Crystal & Symmetry & Case & Method & Result \\
\hline
Ta2SnIn2O6 & Cmcm & - & r²SCAN+rVV10 & smallest eigenvalue of the plasma frequency tensor 0.36 eV; ωp,mid/ωp,max (principal values) 0.93; solar absorptance αs (flat surface) 38 %; daylight transmittance at a film thickness of 10 nm 71 %; negative of the ratio of the real to the imaginary part of the permittivity at 633 nm 1.73; R(633 nm) 62 % \\
half-Heusler PtMgSb & F-43m & - & DFT (r2SCAN) & smallest eigenvalue of the plasma frequency tensor 6.26 eV; ωp,mid/ωp,max (principal values) 1; solar absorptance αs (flat surface) 40 %; daylight transmittance at a film thickness of 10 nm 73 %; negative of the ratio of the real to the imaginary part of the permittivity at 633 nm 1.02; R(633 nm) 54 % \\
Mg2Ag6CaGe4O12 & C2/m & - & DFT (r2SCAN) & smallest eigenvalue of the plasma frequency tensor 0.01 eV; ωp,mid/ωp,max (principal values) 1; solar absorptance αs (flat surface) 53 %; daylight transmittance at a film thickness of 10 nm 97 %; negative of the ratio of the real to the imaginary part of the permittivity at 633 nm 0.00; R(633 nm) 53 % \\
LaCaC4 & P4/mmm & - & DFT (r2SCAN) & smallest eigenvalue of the plasma frequency tensor 4.25 eV; ωp,mid/ωp,max (principal values) 0.90; solar absorptance αs (flat surface) 44 %; daylight transmittance at a film thickness of 200 nm 27 %; negative of the ratio of the real to the imaginary part of the permittivity at 555 nm 0.00; R(555 nm) 4 % \\
Ga2Bi7O11 & Aem2 & wavelength: 555, thickness: 200 & DFT (r2SCAN) & smallest eigenvalue of the plasma frequency tensor 0.03 eV; ωp,mid/ωp,max (principal values) 1; energy width ΔE of the transparent range above the lowest plasmon resonance 0.13 eV; R(555 nm) 23 %; negative of the ratio of the real to the imaginary part of the permittivity at 555 nm 0.00; L* value 55 \\
Sn4S5 & I4/m & - & r²SCAN+rVV10 & smallest eigenvalue of the plasma frequency tensor 3.38 eV; ωp,mid/ωp,max (principal values) 0.77; solar absorptance αs (flat surface) 56 %; daylight transmittance at a film thickness of 10 nm 35 %; negative of the ratio of the real to the imaginary part of the permittivity at 633 nm 0.00; R(633 nm) 32 % \\
Ba8O7 & R-3m & - & DFT (r2SCAN) & smallest eigenvalue of the plasma frequency tensor 1.27 eV; ωp,mid/ωp,max (principal values) 1; solar absorptance αs (flat surface) 81 %; negative of the ratio of the real to the imaginary part of the permittivity at 1550 nm 1.13; R(1550 nm) 61 %; polarised reflectance contrast ΔR at 1550 nm 0 points \\
Tb5P2S3 & Immm & - & DFT (r2SCAN) & smallest eigenvalue of the plasma frequency tensor 5.03 eV; ωp,mid/ωp,max (principal values) 0.92; solar absorptance αs (flat surface) 41 %; daylight transmittance at a film thickness of 200 nm 7 %; negative of the ratio of the real to the imaginary part of the permittivity at 555 nm 0.00; R(555 nm) 8 % \\